Simulation summary

| Crystal | Space group | Functional | net spin moment [μ_B/atom] |
|---|---|---|---|
| NiB36N36 | P3m1 | r2SCAN+rVV10 | 0.00 |
| Pd₃Tl | P6₃/mmc | r²SCAN | 0.00 |